Computed values

At the HSE level, MgC2 (No. 136) shows a theoretical bandgap of 3.8 eV.